vdW-DF gives an AuAg₈(1 0 0) slab (I4/mmm) (12.9 Å slab) a work function Φ of 4.05 eV. LDA predicts that a neutral Ge vacancy (V_Ge) (site 2 of 4) in CoNi₇Ge₄ (Pm) (24-atom supercell, referenced to the pure elements) (remark: doubtful: it includes the strain energy of another functional's geometry) has a formation energy E_f of 2.64 eV.